We ran PBEsol on LiSe (No. 2) and found that its volume per atom is 20.5 A^3/atom.

When BeCs₂O₂ (No. 139) is calculated with LDA, the volume per atom is 22.4 A^3/atom.

When Pt₂ZnZr (No. 123) is calculated with BEEF-vdW, the volume per atom is 16.9 A^3/atom.

When Pd₃Se₅Te (No. 156) is calculated with BEEF-vdW, the volume per atom is 21.9 A^3/atom.

When In₂Se₂Te₂Zn (No. 5) is calculated with PBEsol, the volume per atom is 29.8 A^3/atom.

We ran PBEsol on Sr2PdPtBi2 (Pc) and found that its volume per atom is 27.9 A^3/atom.

When Cl₆SnZr (No. 148) is calculated with SOGGA, the volume per atom is 27.0 A^3/atom.

We ran HSE06 on L21 Co₂FeGe and found that its volume per atom is 11.7 A^3/atom.